According to r²SCAN, corrected for spin-orbit coupling, N₄Th₃ (No. 166) has a calculated least direct gap of 2.11 eV.